DFT results

crystal	symmetry	functional	result	experimental value
SnIrO4	P21/c	DFT-r2SCAN	mass per unit volume 9.09 g/cm3; energy above the convex hull of competing phases 53 meV atom⁻¹; cohesive energy per atom 4.98 eV/atom	-
Nb5W3	P4/mmm	DFT-r2SCAN	mass per unit volume 12.33 g/cm3; energy above the convex hull of competing phases 15 meV atom⁻¹; cohesive energy per atom 7.02 eV/atom; electronic DOS g(E_F) 0.85 per eV per atom	-
NaSr9Fe5Mo5O30	I-4	r²SCAN+U	mass per unit volume 5.52 g/cm3; energy above the convex hull of competing phases 20 meV atom⁻¹	-
B15AsSe16	Cm	r²SCAN+D4	mass per unit volume 4.60 g/cm3; energy above the convex hull of competing phases 103 meV atom⁻¹	-
MgNiSi2	P21/m	DFT-r2SCAN	mass per unit volume 3.92 g/cm3; energy above the convex hull of competing phases 35 meV atom⁻¹; cohesive energy per atom 4.23 eV/atom; electronic DOS g(E_F) 0.28 per eV per atom	-
YScO3	Pnma	r²SCAN+rVV10	mass per unit volume 4.97 g/cm3; energy above the convex hull of competing phases 3 meV atom⁻¹; cohesive energy per atom 7.32 eV/atom	density 4.931 g/cm³ (perovskite, from unit-cell volume)
Sr2NiWO6	P21/c	r²SCAN+U	mass per unit volume 6.94 g/cm3; energy above the convex hull of competing phases -33 meV atom⁻¹	Sr2NiWO6 (tetragonal double perovskite, I4/m): density 6.97 g/cm³ (powder, nanostructure, 292 K, X-ray density, nanocrystalline, 49 nm crystallites, XRD Rietveld refinement)
GeW17Se36	P-6m2	r²SCAN+rVV10	mass per unit volume 8.90 g/cm3; energy above the convex hull of competing phases 59 meV atom⁻¹; cohesive energy per atom 5.06 eV/atom	-
wurtzite-stannite copper zinc tin sulfide	-	DFT-r2SCAN	mass per unit volume 4.60 g/cm3; energy above the convex hull of competing phases 10 meV atom⁻¹; cohesive energy per atom 3.61 eV/atom	Cu2ZnSnS4 (tetragonal, I-4): density 4.61 g/cm³
Sr6ZrO8	Fm-3m	DFT-r2SCAN	mass per unit volume 4.74 g/cm3; energy above the convex hull of competing phases 19 meV atom⁻¹; cohesive energy per atom 5.76 eV/atom	-
Ag8Mg15Al8SnTe32	I-4	DFT-r2SCAN	mass per unit volume 4.49 g/cm3; energy above the convex hull of competing phases 20 meV atom⁻¹; cohesive energy per atom 3.10 eV/atom	-
MnRh6In5	Cmmm	DFT-r2SCAN	mass per unit volume 10.74 g/cm3; energy above the convex hull of competing phases -4 meV atom⁻¹; cohesive energy per atom 4.52 eV/atom; electronic DOS g(E_F) 0.19 per eV per atom	-
Rh4Ge5	P-4c2	r²SCAN+rVV10	mass per unit volume 9.02 g/cm3; energy above the convex hull of competing phases 8 meV atom⁻¹; cohesive energy per atom 5.34 eV/atom; electronic DOS g(E_F) 0.06 per eV per atom	-
Mg7NiTa16O48	Fmmm	DFT-HSE06	mass per unit volume 7.89 g/cm3; energy above the convex hull of competing phases 2 meV atom⁻¹	-
Hf2Ga	I4/mcm	r²SCAN+rVV10	mass per unit volume 12.19 g/cm3; energy above the convex hull of competing phases -12 meV atom⁻¹; cohesive energy per atom 5.95 eV/atom; electronic DOS g(E_F) 0.81 per eV per atom	-
Zn2NCl	Pna21	DFT-r2SCAN	mass per unit volume 4.44 g/cm3; energy above the convex hull of competing phases -109 meV atom⁻¹; cohesive energy per atom 2.90 eV/atom	-
CaMg7Zn16As16	C2/m	B3LYP	mass per unit volume 5.00 g/cm3; energy above the convex hull of competing phases 47 meV atom⁻¹	-
Ba3Au2	R-3	DFT-r2SCAN	mass per unit volume 7.02 g/cm3; cohesive energy per atom 3.25 eV/atom	-
hexagonal divanadium nitride	-	DFT-r2SCAN	mass per unit volume 6.21 g/cm3; energy above the convex hull of competing phases -119 meV atom⁻¹; cohesive energy per atom 5.80 eV/atom; electronic DOS g(E_F) 0.51 per eV per atom	density 5.99 g/cm³
Pb3(SeO3)2I2	C2/c	DFT-r2SCAN	mass per unit volume 6.56 g/cm3; energy above the convex hull of competing phases -8 meV atom⁻¹; cohesive energy per atom 3.59 eV/atom	Pb3(SeO3)2I2 (monoclinic): density 6.84 g/cm³ (calculated from X-ray cell)
Cu2BeCl4	I-42m	DFT-r2SCAN	mass per unit volume 3.29 g/cm3; energy above the convex hull of competing phases 28 meV atom⁻¹; cohesive energy per atom 3.41 eV/atom	-
TiAs2O7 (titanium pyroarsenate)	C2/c	DFT-r2SCAN	mass per unit volume 4.07 g/cm3; energy above the convex hull of competing phases 5 meV atom⁻¹; cohesive energy per atom 4.88 eV/atom	-
alpha-iron disilicide	-	DFT-r2SCAN	mass per unit volume 5.06 g/cm3; energy above the convex hull of competing phases 71 meV atom⁻¹; cohesive energy per atom 4.88 eV/atom; electronic DOS g(E_F) 0.30 per eV per atom	density 4.99 g/cm³ (ferdisilicite (tetragonal))
fluorite-type PtGa2	-	DFT-r2SCAN	mass per unit volume 10.62 g/cm3; energy above the convex hull of competing phases -44 meV atom⁻¹; cohesive energy per atom 4.41 eV/atom; electronic DOS g(E_F) 0.36 per eV per atom	-
CrGe15Te8Se8	P1	DFT-r2SCAN	mass per unit volume 5.66 g/cm3; energy above the convex hull of competing phases 98 meV atom⁻¹; cohesive energy per atom 3.23 eV/atom	-
HfZr3O	Pm-3m	DFT-r2SCAN	mass per unit volume 8.34 g/cm3; energy above the convex hull of competing phases 38 meV atom⁻¹; cohesive energy per atom 6.44 eV/atom; electronic DOS g(E_F) 0.68 per eV per atom	-
MnGe2Se4	C2/m	HSE06+D3	mass per unit volume 5.00 g/cm3; energy above the convex hull of competing phases 62 meV atom⁻¹	-
Zr15VO32	P1	DFT-r2SCAN	mass per unit volume 5.99 g/cm3; energy above the convex hull of competing phases 36 meV atom⁻¹; cohesive energy per atom 7.41 eV/atom	-
SrPd5Sn3	Pnma	DFT-r2SCAN	mass per unit volume 9.02 g/cm3; energy above the convex hull of competing phases -4 meV atom⁻¹; cohesive energy per atom 4.20 eV/atom; electronic DOS g(E_F) 0.41 per eV per atom	-
LiPbCoO4	Imma	r²SCAN+U	mass per unit volume 6.90 g/cm3; energy above the convex hull of competing phases 58 meV atom⁻¹	-
Ti2MoIn	P4/mmm	DFT-r2SCAN	mass per unit volume 7.32 g/cm3; energy above the convex hull of competing phases -90 meV atom⁻¹; cohesive energy per atom 4.64 eV/atom; electronic DOS g(E_F) 0.66 per eV per atom	-
TlAg7Cr8Zr8S32	Fmm2	DFT-r2SCAN	mass per unit volume 4.44 g/cm3; energy above the convex hull of competing phases 32 meV atom⁻¹; cohesive energy per atom 4.57 eV/atom	-